CdHg3Se3S (space group R3m) | r²SCAN | ΔH_mix relative to CdHg3Se4 (P-43m) and CdHg3S4 (P-43m) 3.779 meV/atom